InGa2Al3P6 [Pm], Si substituting for Ga (site 2 of 2), 1 in 4
functional: DFT-PBEsol
lattice constant a: 5.408 Å
lattice constant b: 3.962 Å
lattice constant c: 11.70 Å
mean distance from the doped site to its 4 nearest neighbours: 2.291 Å
change in volume per atom: -0.883 %

Na2CO3 [C2/m]
functional: PBE0@PBE
calculated widest gap near the Fermi level: 6.429 eV
calculated gap between filled and empty levels: 6.429 eV

GeSi3 [C2/m]
functional: optB86b-vdW
volume: 21 Å³ per atom

tetragonal CoNiAl2(110) slab [No. 123], film thickness 6.1 Å
functional: DFT-PBEsol
remark: doubtful: it includes the strain energy of another functional's geometry
surface energy: 2.1 J/m²

GeIn2Te4, two-dimensional crystal
functional: DFT (r2SCAN)
density of states within about 0.4 eV of the Fermi level: 0.221 states/eV per atom

rhombohedral BiRuO3 [No. 161], neutral vacancy on the ruthenium sublattice, 30-atom supercell
functional: DFT-PBE
remark: doubtful
density of states within about 0.4 eV of the Fermi level: 0.641 states/eV per atom

monoclinic NbMo3As4 [No. 6], neutral vacancy on the molybdenum sublattice (site 3 of 3), -1% biaxial strain in the (001) plane of the ordered structure, 32-atom supercell
functional: DFT-PBEsol
mean outward shift of the defect site's first shell of neighbours: -0.052 Å
largest shift of a host atom: 0.209 Å

rhombohedral ordered In0.8Ga0.2P0.4As0.6(11-20) slab [No. 160], film thickness 4.2 Å
functional: DFT-PBEsol
calculated smallest direct gap: 1.766 eV

rhombohedral Ta3CN2 [No. 155]
functional: rVV10
formation energy: -0.9 eV per atom

NaLi3V4O12 [C2]
functional: SCAN
calculated band gap: 3.4 eV

tetragonal CdZn2S3(100) slab [No. 119], film thickness 5.9 Å
functional: DFT (LDA)
electron affinity: 3.6 eV

orthorhombic WRuO4 [No. 65]
functional: PET-MAD-S 1.6 (machine-learned potential)
remark: without LO-TO splitting
highest zone-center phonon: 718 cm⁻¹